Relaxed structures from a DFT study of these cases:
- a layer of atomic O on the Al-terminated RuAl(100) surface; 9.8 O atoms/nm²
- subsurface interstitial O under the Al-terminated RuAl(100) surface
- inward diffusion of O at the Al-terminated RuAl(100) surface
- outward diffusion of O at the Al-terminated RuAl(100) surface
- the transition state for diffusion of O into the Al-terminated RuAl(100) surface

They can include metastable forms, forms that only their symmetry keeps from distorting, and reference structures, such as a clean host or a free molecule. Many lattices were held, and may come from another functional. Learned potentials proposed many of the starting structures, and made any amorphous part.

A slab (40 Al, 7 O and 32 Ru atoms), relaxed in rev-vdW-DF2 with the first 24 atoms held:
79
Lattice="8.4615 0 0 0 8.4615 0 0 0 25.5" pbc="T T F"
Al 0 0 5.5
Al 4.231 0 5.5
Al 2.115 2.115 5.5
Al 6.346 2.115 5.5
Al 0 4.231 5.5
Al 4.231 4.231 5.5
Al 2.115 6.346 5.5
Al 6.346 6.346 5.5
Ru 2.115 0 6.996
Ru 6.346 0 6.996
Ru 0 2.115 6.996
Ru 4.231 2.115 6.996
Ru 2.115 4.231 6.996
Ru 6.346 4.231 6.996
Ru 0 6.346 6.996
Ru 4.231 6.346 6.996
Al 0 0 8.492
Al 4.231 0 8.492
Al 2.115 2.115 8.492
Al 6.346 2.115 8.492
Al 0 4.231 8.492
Al 4.231 4.231 8.492
Al 2.115 6.346 8.492
Al 6.346 6.346 8.492
Ru 6.342 0.003 9.989
Ru -0.001 2.113 9.988
Ru 4.24 2.117 9.989
Ru 2.116 4.235 9.987
Ru 6.348 4.229 9.988
Ru -0.001 6.344 9.991
Ru 4.226 6.35 9.989
Ru 2.114 8.457 9.992
Al 4.21 0.002 11.481
Al 2.138 2.12 11.454
Al 6.363 2.119 11.482
Al -0.001 4.221 11.472
Al 4.235 4.246 11.474
Al 6.329 6.34 11.467
Al 2.114 6.357 11.486
Al 8.452 8.458 11.465
Ru 6.33 8.436 12.943
Ru 2.078 0.025 12.995
Ru 0.065 2.108 12.98
Ru 4.232 2.134 12.965
Ru 2.118 4.231 12.977
Ru 6.351 4.253 12.965
Ru 8.448 6.332 12.96
Ru 4.213 6.353 12.993
Al 6.395 2.098 14.335
Al 4.236 0.024 14.407
Al 8.376 8.413 14.428
Al 2.207 2.192 14.51
Al 0.037 4.246 14.462
Al 4.217 4.271 14.469
Al 2.088 6.269 14.465
Al 6.295 6.315 14.501
Ru 2.108 8.402 15.814
Ru 6.278 0.054 15.853
Ru 4.42 2.118 15.938
Ru 8.42 2.072 15.919
Ru 6.344 4.104 15.868
Ru 8.372 6.368 15.988
Ru 4.168 6.449 16.06
Ru 2.234 4.248 16.187
O 1.04 0.956 17.226
Al 0.009 4.219 17.199
Al 2.38 2.204 17.456
Al 1.932 6.358 17.511
Al 4.061 0.182 17.645
Al 4.401 4.231 17.585
Al 6.394 6.693 17.558
O 5.522 2.846 17.966
Al 6.858 1.57 18.115
O 4.97 5.813 18.181
O 5.82 8.455 18.179
O 2.874 1.06 18.837
Al 1.102 0.337 18.955
O 1.432 7.097 19.006
O 8.099 1.226 19.336

A slab (40 Al, 7 O and 32 Ru atoms), relaxed in rev-vdW-DF2 with the first 24 atoms held:
79
Lattice="8.4615 0 0 0 8.4615 0 0 0 25.5" pbc="T T F"
Al 0 0 5.5
Al 4.231 0 5.5
Al 2.115 2.115 5.5
Al 6.346 2.115 5.5
Al 0 4.231 5.5
Al 4.231 4.231 5.5
Al 2.115 6.346 5.5
Al 6.346 6.346 5.5
Ru 2.115 0 6.996
Ru 6.346 0 6.996
Ru 0 2.115 6.996
Ru 4.231 2.115 6.996
Ru 2.115 4.231 6.996
Ru 6.346 4.231 6.996
Ru 0 6.346 6.996
Ru 4.231 6.346 6.996
Al 0 0 8.492
Al 4.231 0 8.492
Al 2.115 2.115 8.492
Al 6.346 2.115 8.492
Al 0 4.231 8.492
Al 4.231 4.231 8.492
Al 2.115 6.346 8.492
Al 6.346 6.346 8.492
Ru 6.341 0.004 9.987
Ru 0.001 2.115 9.99
Ru 4.235 2.115 9.989
Ru 2.116 4.231 9.988
Ru 6.347 4.231 9.989
Ru 0 6.346 9.992
Ru 4.227 6.348 9.989
Ru 2.116 8.46 9.989
Al 4.213 0.002 11.473
Al 2.136 2.115 11.47
Al 6.353 2.127 11.479
Al 0.003 4.229 11.47
Al 4.232 4.232 11.472
Al 2.119 6.342 11.482
Al 6.337 6.345 11.468
Al 8.454 8.461 11.462
Ru 6.323 8.46 12.937
Ru 2.096 0.002 12.969
Ru 0.042 2.125 12.968
Ru 4.236 2.131 12.978
Ru 2.116 4.222 12.994
Ru 6.355 4.25 12.964
Ru 4.225 6.336 12.978
Ru 8.458 6.331 12.97
Al 8.369 8.444 14.346
Al 6.427 2.132 14.405
Al 4.212 8.454 14.389
Al 2.151 2.128 14.5
Al 0.049 4.229 14.48
Al 4.218 4.247 14.469
Al 2.097 6.302 14.462
Al 6.345 6.365 14.484
Ru 6.201 0.058 15.837
Ru 6.369 4.244 15.845
Ru 4.381 2.093 15.919
Ru 2.033 8.389 15.856
Ru 4.19 6.375 15.997
Ru 8.431 1.887 16.106
Ru 2.188 4.256 16.114
Ru 8.376 6.53 16.144
O 0.426 8.443 17.081
Al 8.435 4.185 17.19
Al 2.22 2.217 17.332
Al 6.229 6.573 17.546
Al 3.965 0.17 17.579
Al 4.43 4.056 17.571
Al 2.108 6.191 17.613
Al 6.704 1.477 18.206
O 5.25 2.567 18.199
O 4.851 5.658 18.233
O 5.708 8.325 18.154
O 2.558 0.997 18.623
Al 0.943 0.103 18.864
O 1.547 6.936 19.082
O 8.013 1.062 19.32

A slab (40 Al, 7 O and 32 Ru atoms), relaxed in rev-vdW-DF2 with the first 24 atoms held:
79
Lattice="8.4615 0 0 0 8.4615 0 0 0 25.5" pbc="T T F"
Al 0 0 5.5
Al 4.231 0 5.5
Al 2.115 2.115 5.5
Al 6.346 2.115 5.5
Al 0 4.231 5.5
Al 4.231 4.231 5.5
Al 2.115 6.346 5.5
Al 6.346 6.346 5.5
Ru 2.115 0 6.996
Ru 6.346 0 6.996
Ru 0 2.115 6.996
Ru 4.231 2.115 6.996
Ru 2.115 4.231 6.996
Ru 6.346 4.231 6.996
Ru 0 6.346 6.996
Ru 4.231 6.346 6.996
Al 0 0 8.492
Al 4.231 0 8.492
Al 2.115 2.115 8.492
Al 6.346 2.115 8.492
Al 0 4.231 8.492
Al 4.231 4.231 8.492
Al 2.115 6.346 8.492
Al 6.346 6.346 8.492
Ru 2.115 0 9.991
Ru 6.35 0.004 9.992
Ru 0.001 2.114 9.993
Ru 4.231 2.118 9.988
Ru 2.119 4.227 9.986
Ru 6.345 4.235 9.987
Ru -0.001 6.348 9.989
Ru 4.23 6.342 9.989
Al 2.128 2.112 11.477
Al 6.347 2.13 11.471
Al 0.002 4.232 11.464
Al 4.23 4.219 11.482
Al 2.11 6.34 11.47
Al 6.343 6.366 11.476
Al 0 8.457 11.48
Al 4.233 8.456 11.463
Ru 6.336 0.031 12.985
Ru 0.015 2.124 12.955
Ru 4.242 2.086 12.988
Ru 2.095 4.233 12.967
Ru 6.363 4.258 12.956
Ru 0.006 6.331 12.971
Ru 4.214 6.346 12.962
Ru 2.131 8.444 12.965
Al 2.074 2.094 14.443
Al 6.411 2.22 14.428
Al 4.224 4.254 14.406
Al 6.314 6.367 14.423
Al 0.062 8.458 14.398
Al 0.005 4.228 14.489
Al 2.1 6.325 14.5
Al 4.214 8.37 14.484
Ru 6.412 0.038 15.835
Ru 4.265 2.15 15.83
Ru 6.292 4.315 15.908
Ru 2.115 8.439 15.926
Ru 8.45 1.976 16.009
Ru 2.17 4.19 15.968
Ru 8.324 6.47 16.029
Ru 4.229 6.29 16.07
Al 8.434 4.206 17.146
O 5.291 1.062 17.255
Al 2.217 2.159 17.278
Al 2.055 6.15 17.388
Al 6.332 6.652 17.693
O 5.283 5.186 17.76
Al 4.065 8.226 17.76
Al 5.009 3.413 17.919
O 2.55 0.735 18.38
Al 0.888 8.299 18.393
O 8.024 0.81 18.895
Al 6.309 1.031 18.851
O 1.494 6.751 18.93
O 5.512 7.804 18.923
O 5.593 2.559 19.313

A slab (40 Al, 7 O and 32 Ru atoms), relaxed in rev-vdW-DF2 with the first 24 atoms held:
79
Lattice="8.4615 0 0 0 8.4615 0 0 0 25.5" pbc="T T F"
Al 0 0 5.5
Al 4.231 0 5.5
Al 2.115 2.115 5.5
Al 6.346 2.115 5.5
Al 0 4.231 5.5
Al 4.231 4.231 5.5
Al 2.115 6.346 5.5
Al 6.346 6.346 5.5
Ru 2.115 0 6.996
Ru 6.346 0 6.996
Ru 0 2.115 6.996
Ru 4.231 2.115 6.996
Ru 2.115 4.231 6.996
Ru 6.346 4.231 6.996
Ru 0 6.346 6.996
Ru 4.231 6.346 6.996
Al 0 0 8.492
Al 4.231 0 8.492
Al 2.115 2.115 8.492
Al 6.346 2.115 8.492
Al 0 4.231 8.492
Al 4.231 4.231 8.492
Al 2.115 6.346 8.492
Al 6.346 6.346 8.492
Ru 6.347 0 9.988
Ru 0.003 2.115 9.99
Ru 4.232 2.116 9.986
Ru 2.118 4.229 9.985
Ru 6.343 4.233 9.986
Ru 4.227 6.344 9.989
Ru 8.459 6.35 9.987
Ru 2.115 8.46 9.991
Al 2.127 2.111 11.468
Al 6.351 2.117 11.462
Al 0.007 4.239 11.46
Al 4.221 4.225 11.479
Al 2.104 6.34 11.47
Al 6.336 6.361 11.466
Al 0.002 8.459 11.478
Al 4.231 8.453 11.467
Ru 6.354 4.253 12.933
Ru 6.329 0.005 12.961
Ru 0.034 2.138 12.954
Ru 4.228 2.094 12.967
Ru 2.102 4.221 12.986
Ru 0.002 6.333 12.971
Ru 4.191 6.34 12.971
Ru 2.138 8.455 12.971
Al 6.383 2.222 14.323
Al 0.033 0.034 14.36
Al 6.288 6.313 14.386
Al 2.146 2.122 14.483
Al 0.001 4.229 14.503
Al 4.211 4.199 14.456
Al 2.09 6.304 14.496
Al 4.227 8.417 14.505
Ru 6.474 0.033 15.79
Ru 6.28 4.346 15.91
Ru 2.052 8.453 15.886
Ru 4.485 2.061 16.049
Ru 2.181 4.189 16.045
Ru 4.196 6.312 16.033
Ru 8.31 6.5 16.006
Ru 8.312 2.044 16.092
O 6.481 1.578 17.036
Al 8.459 4.304 17.181
Al 2.204 2.128 17.294
Al 2.011 6.258 17.401
Al 3.918 0.03 17.637
Al 6.235 6.788 17.632
O 5.256 5.286 17.793
Al 4.732 3.581 18.008
O 2.486 0.913 18.632
O 5.402 8.14 18.664
Al 6.406 1.221 18.856
Al 0.969 8.42 18.855
O 1.553 6.801 19.001
O 5.49 2.652 19.27
O 7.992 0.723 19.354

A slab (40 Al, 7 O and 32 Ru atoms), relaxed in rev-vdW-DF2 with the first 24 atoms held:
79
Lattice="8.4615 0 0 0 8.4615 0 0 0 25.5" pbc="T T F"
Al 0 0 5.5
Al 4.231 0 5.5
Al 2.115 2.115 5.5
Al 6.346 2.115 5.5
Al 0 4.231 5.5
Al 4.231 4.231 5.5
Al 2.115 6.346 5.5
Al 6.346 6.346 5.5
Ru 2.115 0 6.996
Ru 6.346 0 6.996
Ru 0 2.115 6.996
Ru 4.231 2.115 6.996
Ru 2.115 4.231 6.996
Ru 6.346 4.231 6.996
Ru 0 6.346 6.996
Ru 4.231 6.346 6.996
Al 0 0 8.492
Al 4.231 0 8.492
Al 2.115 2.115 8.492
Al 6.346 2.115 8.492
Al 0 4.231 8.492
Al 4.231 4.231 8.492
Al 2.115 6.346 8.492
Al 6.346 6.346 8.492
Ru 6.346 0.003 9.991
Ru 4.233 2.118 9.987
Ru 8.46 2.115 9.986
Ru 2.114 4.226 9.988
Ru 6.343 4.233 9.983
Ru 0 6.346 9.991
Ru 4.231 6.346 9.989
Ru 2.115 8.457 9.991
Al 0.006 0.002 11.477
Al 4.23 0.002 11.469
Al 2.104 2.092 11.464
Al 6.35 2.131 11.474
Al 4.235 4.242 11.473
Al 8.453 4.228 11.471
Al 2.115 6.33 11.473
Al 6.349 6.348 11.467
Ru 4.212 2.131 12.941
Ru 6.346 0.007 12.953
Ru 0.004 2.127 12.976
Ru 2.111 4.192 12.955
Ru 6.346 4.255 12.976
Ru 8.46 6.335 12.968
Ru 4.237 6.355 12.959
Ru 2.128 8.431 12.973
Al 8.459 0.025 14.415
Al 4.27 0.072 14.429
Al 6.327 2.128 14.403
Al 2.095 6.238 14.401
Al 2.083 2.035 14.464
Al 0.024 4.234 14.495
Al 4.199 4.269 14.473
Al 6.377 6.399 14.454
Ru 6.3 4.258 15.805
Ru 6.363 0.086 15.95
Ru 4.212 2.123 15.943
Ru 4.201 6.494 15.888
Ru 8.434 2.064 15.99
Ru 2.158 4.131 16.013
Ru 0.034 6.499 16.027
Ru 2.163 8.232 15.954
Al 8.405 4.305 17.238
Al 2.153 1.989 17.33
Al 6.246 6.181 17.432
O 7.229 1.363 17.512
Al 2.253 6.058 17.491
Al 5.87 2.641 17.771
Al 4.293 0.385 18.028
O 6.724 4.294 18.134
O 5.672 7.509 18.566
O 2.604 0.885 18.772
Al 6.826 0.386 19.005
O 5.387 1.506 19.137
O 2.082 6.56 19.145
Al 1.357 8.115 19.128
O 8.306 0.07 19.796

A slab (40 Al, 7 O and 32 Ru atoms), relaxed in rev-vdW-DF2 with the first 24 atoms held:
79
Lattice="8.4615 0 0 0 8.4615 0 0 0 25.5" pbc="T T F"
Al 0 0 5.5
Al 4.231 0 5.5
Al 2.115 2.115 5.5
Al 6.346 2.115 5.5
Al 0 4.231 5.5
Al 4.231 4.231 5.5
Al 2.115 6.346 5.5
Al 6.346 6.346 5.5
Ru 2.115 0 6.996
Ru 6.346 0 6.996
Ru 0 2.115 6.996
Ru 4.231 2.115 6.996
Ru 2.115 4.231 6.996
Ru 6.346 4.231 6.996
Ru 0 6.346 6.996
Ru 4.231 6.346 6.996
Al 0 0 8.492
Al 4.231 0 8.492
Al 2.115 2.115 8.492
Al 6.346 2.115 8.492
Al 0 4.231 8.492
Al 4.231 4.231 8.492
Al 2.115 6.346 8.492
Al 6.346 6.346 8.492
Ru 2.109 0.001 9.992
Ru 6.344 0.003 9.984
Ru 0.001 2.115 9.986
Ru 4.233 2.114 9.983
Ru 2.118 4.231 9.988
Ru 6.347 4.23 9.984
Ru 0.005 6.348 9.984
Ru 4.228 6.348 10.005
Al 4.207 0.003 11.466
Al 8.456 0.007 11.471
Al 2.118 2.108 11.469
Al 6.357 2.115 11.466
Al 0.006 4.222 11.457
Al 4.238 4.218 11.464
Al 6.359 6.344 11.453
Al 2.118 6.355 11.474
Ru 4.222 2.126 12.944
Ru 6.393 4.221 12.949
Ru 0 6.337 12.947
Ru 4.249 6.323 12.94
Ru 6.324 8.454 12.939
Ru 2.078 0.001 13.013
Ru 0.029 2.125 12.977
Ru 2.11 4.236 12.982
Al 4.22 0.068 14.347
Al 8.349 0.015 14.447
Al 6.376 2.116 14.416
Al 2.054 6.296 14.417
Al 2.129 2.173 14.504
Al 4.139 4.116 14.452
Al 0.057 4.243 14.506
Al 6.469 6.427 14.461
O 4.925 5.647 15.09
Ru 6.204 0.042 15.909
Ru 4.31 2.098 15.924
Ru 6.401 4.19 15.867
Ru 2.016 8.41 15.908
Ru 8.415 2.032 16.035
Ru 8.424 6.473 16.071
Ru 2.239 4.396 16.254
Ru 3.798 6.902 16.32
Al 8.457 4.232 17.212
Al 2.111 2.189 17.265
Al 4.367 3.951 17.637
Al 6.413 6.65 17.587
Al 1.864 6.315 17.818
Al 4.124 0.503 17.948
Al 6.757 1.511 18.03
O 5.47 5.246 18.063
O 5.046 2.266 18.212
O 5.842 8.298 18.302
O 2.561 1.181 18.757
Al 0.992 0.294 18.911
O 8.087 1.307 19.158
O 1.296 7.101 19.266

A slab (40 Al, 7 O and 32 Ru atoms), relaxed in rev-vdW-DF2 with the first 24 atoms held:
79
Lattice="8.4615 0 0 0 8.4615 0 0 0 25.5" pbc="T T F"
Al 0 0 5.5
Al 4.231 0 5.5
Al 2.115 2.115 5.5
Al 6.346 2.115 5.5
Al 0 4.231 5.5
Al 4.231 4.231 5.5
Al 2.115 6.346 5.5
Al 6.346 6.346 5.5
Ru 2.115 0 6.996
Ru 6.346 0 6.996
Ru 0 2.115 6.996
Ru 4.231 2.115 6.996
Ru 2.115 4.231 6.996
Ru 6.346 4.231 6.996
Ru 0 6.346 6.996
Ru 4.231 6.346 6.996
Al 0 0 8.492
Al 4.231 0 8.492
Al 2.115 2.115 8.492
Al 6.346 2.115 8.492
Al 0 4.231 8.492
Al 4.231 4.231 8.492
Al 2.115 6.346 8.492
Al 6.346 6.346 8.492
Ru 2.114 0.007 10.003
Ru 6.343 0.023 9.989
Ru 0.011 2.114 10.001
Ru 4.226 2.116 9.998
Ru 2.117 4.224 9.998
Ru 6.346 4.21 9.995
Ru 0.022 6.346 9.996
Ru 4.207 6.347 9.996
Al 6.34 6.348 11.229
Al 0.006 0.016 11.479
Al 4.203 0.016 11.486
Al 2.134 2.117 11.53
Al 6.357 2.118 11.48
Al 0.015 4.213 11.477
Al 4.214 4.218 11.488
Al 2.122 6.35 11.486
Ru 6.331 0.038 12.994
Ru 0.021 2.12 13.011
Ru 4.267 2.119 13.015
Ru 6.362 4.195 13.016
Ru 2.1 4.268 13.028
Ru 0.048 6.335 13.026
Ru 4.181 6.352 13.04
Ru 2.087 8.434 13.019
O 6.358 6.349 13.07
Al 4.175 0.007 14.525
Al 6.425 2.109 14.452
Al 2.175 2.16 14.503
Al 4.196 4.244 14.521
Al 8.399 8.444 14.523
Al 0.043 4.21 14.585
Al 2.108 6.317 14.575
Al 6.331 6.268 14.902
Ru 6.271 0.066 15.914
Ru 2.015 0.002 15.952
Ru 4.371 2.128 15.96
Ru 6.327 4.069 15.999
Ru 0.054 2 16.071
Ru 4.192 6.38 16.107
Ru 2.217 4.262 16.199
Ru 8.412 6.422 16.164
Al 0.014 4.2 17.273
Al 2.254 2.183 17.361
Al 3.997 0.149 17.568
Al 2.036 6.304 17.573
Al 4.327 4.238 17.652
Al 6.325 6.699 17.689
Al 6.752 1.56 18.005
O 5.45 2.848 17.98
O 5.712 0 18.236
O 4.932 5.779 18.327
Al 1.042 0.134 18.716
O 2.67 1.001 18.69
O 8.142 1.162 19.02
O 1.469 6.958 19.091

A slab (40 Al, 7 O and 32 Ru atoms), relaxed in rev-vdW-DF2 with the first 24 atoms held:
79
Lattice="8.4615 0 0 0 8.4615 0 0 0 25.5" pbc="T T F"
Al 0 0 5.5
Al 4.231 0 5.5
Al 2.115 2.115 5.5
Al 6.346 2.115 5.5
Al 0 4.231 5.5
Al 4.231 4.231 5.5
Al 2.115 6.346 5.5
Al 6.346 6.346 5.5
Ru 2.115 0 6.996
Ru 6.346 0 6.996
Ru 0 2.115 6.996
Ru 4.231 2.115 6.996
Ru 2.115 4.231 6.996
Ru 6.346 4.231 6.996
Ru 0 6.346 6.996
Ru 4.231 6.346 6.996
Al 0 0 8.492
Al 4.231 0 8.492
Al 2.115 2.115 8.492
Al 6.346 2.115 8.492
Al 0 4.231 8.492
Al 4.231 4.231 8.492
Al 2.115 6.346 8.492
Al 6.346 6.346 8.492
Ru 6.339 0 9.986
Ru 0.002 2.117 9.993
Ru 4.232 2.111 9.987
Ru 2.117 4.232 9.988
Ru 6.347 4.23 9.99
Ru 4.228 6.346 9.99
Ru 0.004 6.351 9.988
Ru 2.12 8.455 9.988
Al 8.459 0 11.458
Al 2.135 2.105 11.46
Al 6.328 2.108 11.463
Al 4.222 4.23 11.472
Al 0.01 4.261 11.465
Al 2.126 6.343 11.487
Al 6.34 6.36 11.465
Al 4.221 8.451 11.49
Ru 0.02 2.127 12.883
Ru 6.342 4.259 12.928
Ru 2.085 0.001 13.003
Ru 4.217 2.101 12.966
Ru 2.111 4.203 12.997
Ru 4.226 6.339 12.987
Ru 0.013 6.373 12.964
Ru 6.358 8.454 12.972
Al 6.303 2.064 14.349
Al 4.213 4.214 14.449
Al 2.195 2.115 14.517
Al 0.122 4.402 14.472
Al 2.152 6.298 14.514
Al 6.361 6.352 14.464
Al 4.203 8.418 14.466
Al 8.408 8.447 14.491
O 7.953 2.725 14.942
Ru 6.333 4.214 15.833
Ru 6.289 0.028 15.921
Ru 2.039 8.423 15.921
Ru 4.411 2.066 15.959
Ru 4.293 6.283 16.015
Ru 8.4 6.406 16.09
Ru 2.24 4.175 16.152
Ru 8.427 1.815 16.662
Al 0.025 4.246 17.294
Al 2.336 2.146 17.434
Al 2.112 6.214 17.471
Al 3.994 0.031 17.553
Al 4.45 4.079 17.625
Al 6.323 6.562 17.604
Al 6.512 1.445 18.181
O 5.187 2.604 18.35
O 4.941 5.657 18.285
O 5.68 8.272 18.268
Al 1.096 8.455 18.566
O 2.705 0.879 18.7
O 8.159 1.027 18.796
O 1.473 6.818 18.992

A slab (40 Al, 7 O and 32 Ru atoms), relaxed in rev-vdW-DF2 with the first 24 atoms held:
79
Lattice="8.4615 0 0 0 8.4615 0 0 0 25.5" pbc="T T F"
Al 0 0 5.5
Al 4.231 0 5.5
Al 2.115 2.115 5.5
Al 6.346 2.115 5.5
Al 0 4.231 5.5
Al 4.231 4.231 5.5
Al 2.115 6.346 5.5
Al 6.346 6.346 5.5
Ru 2.115 0 6.996
Ru 6.346 0 6.996
Ru 0 2.115 6.996
Ru 4.231 2.115 6.996
Ru 2.115 4.231 6.996
Ru 6.346 4.231 6.996
Ru 0 6.346 6.996
Ru 4.231 6.346 6.996
Al 0 0 8.492
Al 4.231 0 8.492
Al 2.115 2.115 8.492
Al 6.346 2.115 8.492
Al 0 4.231 8.492
Al 4.231 4.231 8.492
Al 2.115 6.346 8.492
Al 6.346 6.346 8.492
Ru 2.112 0 9.997
Ru 6.344 0.003 9.991
Ru 0.001 2.114 9.992
Ru 4.233 2.113 9.989
Ru 2.116 4.23 9.987
Ru 6.346 4.231 9.992
Ru 0.002 6.349 9.99
Ru 4.231 6.345 9.99
Al 8.451 0.007 11.477
Al 2.118 2.115 11.471
Al 6.351 2.124 11.476
Al 0.002 4.236 11.471
Al 4.234 4.224 11.476
Al 2.122 6.342 11.474
Al 6.352 6.349 11.47
Al 4.221 8.456 11.475
Ru 0.025 2.133 12.978
Ru 4.217 2.106 12.961
Ru 2.108 4.232 12.982
Ru 6.366 4.252 12.981
Ru 4.234 6.334 12.965
Ru 0.017 6.354 12.979
Ru 2.092 8.451 12.97
Ru 6.338 8.46 12.958
Al 6.363 2.136 14.362
Al 4.22 4.224 14.445
Al 4.188 8.409 14.409
Al 8.41 0.016 14.465
Al 2.127 2.133 14.458
Al 0.032 4.279 14.509
Al 2.135 6.299 14.473
Al 6.375 6.348 14.451
Ru 6.239 0.047 15.84
Ru 4.327 2.05 15.844
Ru 8.415 2.087 15.917
Ru 6.314 4.223 15.923
Ru 2.101 8.414 15.89
Ru 4.271 6.321 15.952
Ru 2.206 4.227 16.122
Ru 8.425 6.47 16.055
Al 2.053 2.116 17.222
Al 0.091 4.394 17.314
Al 2.155 6.316 17.434
Al 6.426 6.652 17.542
O 7.366 3.097 17.6
Al 4.282 3.853 17.568
Al 4.036 0.449 17.779
O 5.29 5.299 17.85
Al 6.683 1.442 18.097
O 4.926 2.182 18.187
O 5.669 8.212 18.207
O 2.478 1.048 18.649
Al 0.989 8.448 18.707
O 1.659 6.879 19.019
O 8.012 0.834 19.078

A slab (40 Al, 7 O and 32 Ru atoms), relaxed in rev-vdW-DF2 with the first 24 atoms held:
79
Lattice="8.4615 0 0 0 8.4615 0 0 0 25.5" pbc="T T F"
Al 0 0 5.5
Al 4.231 0 5.5
Al 2.115 2.115 5.5
Al 6.346 2.115 5.5
Al 0 4.231 5.5
Al 4.231 4.231 5.5
Al 2.115 6.346 5.5
Al 6.346 6.346 5.5
Ru 2.115 0 6.996
Ru 6.346 0 6.996
Ru 0 2.115 6.996
Ru 4.231 2.115 6.996
Ru 2.115 4.231 6.996
Ru 6.346 4.231 6.996
Ru 0 6.346 6.996
Ru 4.231 6.346 6.996
Al 0 0 8.492
Al 4.231 0 8.492
Al 2.115 2.115 8.492
Al 6.346 2.115 8.492
Al 0 4.231 8.492
Al 4.231 4.231 8.492
Al 2.115 6.346 8.492
Al 6.346 6.346 8.492
Ru 6.345 0.006 9.988
Ru 4.238 2.117 9.989
Ru 8.459 2.114 9.985
Ru 2.116 4.229 9.985
Ru 6.349 4.229 9.985
Ru 0 6.345 9.987
Ru 4.226 6.348 9.989
Ru 2.114 8.456 9.992
Al 4.22 0 11.472
Al 2.12 2.095 11.454
Al 6.361 2.128 11.48
Al 4.241 4.243 11.465
Al 8.461 4.216 11.468
Al 2.111 6.344 11.478
Al 6.329 6.351 11.458
Al 0.004 8.459 11.466
Ru 6.358 0.005 12.939
Ru 4.224 2.14 12.946
Ru 8.439 6.326 12.949
Ru 2.094 0 13
Ru 0.043 2.106 12.985
Ru 2.121 4.194 12.962
Ru 6.357 4.26 12.964
Ru 4.217 6.339 12.974
Al 4.263 0.012 14.33
Al 6.399 2.158 14.387
Al 2.053 6.234 14.405
Al 2.135 2.145 14.507
Al 0.049 4.221 14.48
Al 4.207 4.27 14.468
Al 6.317 6.387 14.465
Al 8.415 8.426 14.458
Ru 6.254 0.102 15.855
Ru 4.324 2.054 15.882
Ru 6.338 4.258 15.851
Ru 2.23 8.267 15.871
Ru 8.381 2.054 16.037
Ru 8.41 6.358 15.987
Ru 4.079 6.498 16.015
Ru 2.255 4.259 16.174
Al 8.461 4.215 17.209
O 1.085 0.798 17.263
Al 2.269 2.19 17.394
Al 6.464 6.742 17.522
Al 4.562 3.835 17.63
Al 1.903 6.271 17.622
O 5.195 5.507 17.78
Al 4.413 0.917 18.171
Al 7.039 1.514 18.294
O 5.922 8.368 18.32
O 5.423 2.446 18.582
O 2.832 1.289 18.974
Al 1.246 0.319 19.053
O 1.688 7.109 19.122
O 8.25 1.152 19.504

A slab (40 Al, 7 O and 32 Ru atoms), relaxed in rev-vdW-DF2 with the first 24 atoms held:
79
Lattice="8.4615 0 0 0 8.4615 0 0 0 25.5" pbc="T T F"
Al 0 0 5.5
Al 4.231 0 5.5
Al 2.115 2.115 5.5
Al 6.346 2.115 5.5
Al 0 4.231 5.5
Al 4.231 4.231 5.5
Al 2.115 6.346 5.5
Al 6.346 6.346 5.5
Ru 2.115 0 6.996
Ru 6.346 0 6.996
Ru 0 2.115 6.996
Ru 4.231 2.115 6.996
Ru 2.115 4.231 6.996
Ru 6.346 4.231 6.996
Ru 0 6.346 6.996
Ru 4.231 6.346 6.996
Al 0 0 8.492
Al 4.231 0 8.492
Al 2.115 2.115 8.492
Al 6.346 2.115 8.492
Al 0 4.231 8.492
Al 4.231 4.231 8.492
Al 2.115 6.346 8.492
Al 6.346 6.346 8.492
Ru 6.347 0 9.99
Ru 0.001 2.113 9.985
Ru 4.236 2.122 9.987
Ru 2.115 4.229 9.987
Ru 6.347 4.227 9.988
Ru 8.459 6.344 9.993
Ru 4.227 6.352 9.985
Ru 2.115 8.458 9.988
Al 0.009 0.001 11.473
Al 4.224 0.019 11.47
Al 2.118 2.096 11.464
Al 6.366 2.112 11.475
Al 8.456 4.213 11.471
Al 4.239 4.261 11.465
Al 2.106 6.345 11.473
Al 6.327 6.333 11.466
Ru 4.243 2.17 12.943
Ru 8.434 6.323 12.949
Ru 6.355 8.457 12.943
Ru 2.11 -0.001 12.993
Ru 0.029 2.112 12.996
Ru 2.116 4.196 12.955
Ru 6.354 4.211 12.97
Ru 4.208 6.374 12.95
Al 4.281 0.132 14.37
Al 2.007 6.251 14.403
Al 6.32 6.346 14.399
Al 8.422 8.445 14.442
Al 2.148 2.121 14.513
Al 6.405 2.054 14.472
Al 0.057 4.201 14.497
Al 4.2 4.309 14.463
Ru 6.34 4.246 15.835
Ru 4.102 6.568 15.837
Ru 2.201 8.314 15.86
Ru 6.29 8.348 15.93
Ru 4.354 2.197 15.98
Ru 8.371 6.416 16
Ru 8.425 1.987 16.084
Ru 2.192 4.206 16.062
Al 8.455 4.209 17.185
O 1.183 0.832 17.367
Al 2.42 2.198 17.508
Al 2.153 6.181 17.501
Al 6.011 6.267 17.572
Al 5.372 3.441 18.011
Al 4.557 0.772 18.132
O 5.935 7.99 18.265
Al 7.217 0.938 18.453
O 5.715 4.985 18.729
O 5.78 1.954 18.907
O 3.005 1.156 19.012
O 1.918 6.914 19.034
Al 1.489 0.12 19.085
O 8.419 0.67 19.654
